Cu1 Li1 Te1 (P4/nmm) by an optimally tuned hybrid with spin-orbit coupling => theoretical band gap 2.09 eV
monoclinic vanadium dioxide (P21/c) by r²SCAN+rVV10 => theoretical band gap 0.00 eV [expt.: band gap 0.7 eV (300 K)]
Ag4GaVO6 (Pmn21) by DFT (r2SCAN) => net moment 0.00 μB per atom
Ag2 Cu1 P1 (P1) by r²SCAN+rVV10 => energy of formation -0.01 eV per atom
O7 W2 Zr1 (Pc) by r²SCAN+rVV10 => energy of formation -2.69 eV per atom
CuAl2SiTe6 (P2/m) by r²SCAN+rVV10 => density 5.01 g/cm³, energy above competing phases 22 meV/atom, cohesive energy 3.45 eV/atom
O4 Ti1 V1 (C2/m) by r²SCAN+U => bulk modulus 192 GPa
Al2 Cd1 Ge1 P4 (I-4) by DFT (r2SCAN) => bulk modulus 83 GPa
PtSnO (R-3m) by r²SCAN+rVV10 => energy of formation -0.70 eV per atom
Nb2Se3 (P6322), double counting: fixed, bands: r2scan, kelvin: 600 by r²SCAN+DMFT at 600 K with a fixed double counting, paramagnetic => paramagnet's largest lasting local moment along one axis by DMFT 1.79 μB
C1 Ca3 Se1 (P-3m1) by DFT (r2SCAN) (remark: the magnetic order is undecided) => largest atomic moment 0.14 μB, magnetisation 0.01 T, size of the spin polarisation at Fermi level 12 %
Li1 Na1 S1 (P4/nmm) by r²SCANh => net moment 0.00 μB per atom
Ga1 Mn2 N6 Y1 Zr2 (Cm), (20-1) surface plane by DFT (r2SCAN) (remark: may be polar) => surface energy 1.47 J/m²
Rh2FeAl (I4/mmm) by DFT (r2SCAN) => volume 13.3 Å³ per atom
La2Co7 (R-3m) by DFT (r2SCAN) => volume 15.4 Å³ per atom
C1 Cl1 La1 (C2/m) by the RPA on formation and cohesion (on r²SCAN's orbitals) => formation energy by the RPA -1.40 eV per atom
In4As2S3 (P1), no spin by r²SCAN+rVV10 => density 4.73 g/cm³, cohesive energy 3.41 eV/atom
V12Al3C8 (P63/mcm) by DFT (r2SCAN) => volume 10.8 Å³ per atom
orthorhombic antiperovskite Ba3SiO, (001) surface plane by r²SCAN+rVV10 => surface energy 0.63 J/m²
Cu2 O4 Zn3 (Pca21) by DFT (r2SCAN) => volume 11.9 Å³ per atom
Ga1 K1 Te2 (I-42d) by hybrid DFT (HSE06) => volume 37.0 Å³ per atom
Mg2 Mo1 O4 (Fd-3m) by r²SCAN+U => net moment 0.00 μB per atom
Ca5CAs2 (Pmc21) by r²SCAN+rVV10 => net moment 0.00 μB per atom
Co13Ga3 (Amm2) by DFT (r2SCAN) => net moment 1.34 μB per atom
As1 Au2 P1 Zr1 (P4/nmm) by r²SCAN+rVV10 => energy of formation -0.51 eV per atom
O12 Ru2 Sr7 (R32), u: 7.7, double counting: following, bands: pbesol, kelvin: 600 by PBEsol+DMFT at 600 K with U = 7.7 eV, paramagnetic => paramagnet's gap by DMFT 0.9 eV, paramagnet's largest lasting local moment along one axis by DMFT 2.43 μB, largest instantaneous local moment along one axis by DMFT 2.73 μB
LaMoN3 (Pna21) by DFT (r2SCAN) => bulk modulus 153 GPa
O1 Sc4 (Cmce), (110) surface plane by DFT (r2SCAN) => work function 3.36 eV
As1 Ca2 Cu1 Ge1 Zn1 (P-6m2) by DFT (r2SCAN) => volume 20.7 Å³ per atom
Ga2SiS5 (P1) by r²SCAN+rVV10 => volume 21.2 Å³ per atom
Al1 In1 Ni1 O4 (P2221) by r²SCAN+U => volume 11.0 Å³ per atom
Co2 In1 Ni3 (P21/m) by DFT (r2SCAN) => largest atomic moment 2.05 μB, magnetisation 0.78 T, size of the spin polarisation at Fermi level 60 %, lead of parallel spins over the best other order 12 meV per magnetic atom